DFT results

Compound; Space group; Theory; Energy of mixing from In8Te2Se3S3 and Al8Te2Se3S3 in the P3m1 structure [meV/atom]
Al1 In7 S3 Se3 Te2; P3m1; LDA; 7.586